According to r2SCAN+rVV10, SrHfO3 (perovskite, 8 f.u.) with W-for-Hf substitution (×1) and Sr vacancy (×1) (energetically preferred among sampled configurations, mechanically free, P1 structure) (remark: not checked against measurements) has a mean strontium–ligand distance of 2.706 Å, a minimum Sr bond distance d_min of 2.467 Å, an effective coordination number (ECN) of strontium of 9, a maximum displacement of strontium atoms from their ideal sites of 0.19 Å, a mean hafnium–ligand distance of 2.070 Å and a minimum Hf bond distance d_min of 2.027 Å. At the r2SCAN+rVV10 level, perovskite SrZrO3 with 1 Zr replaced by In and 1 O by F in a supercell of 8 formula units (energetically preferred among sampled configurations, mechanically free, P1 structure) (remark: not checked against measurements) shows a mean strontium–ligand distance of 2.657 Å, a minimum Sr bond distance d_min of 2.472 Å, an effective coordination number (ECN) of strontium of 7.6, a maximum displacement of strontium atoms from their ideal sites of 0.22 Å, a mean zirconium–ligand distance of 2.095 Å and a minimum Zr bond distance d_min of 1.955 Å.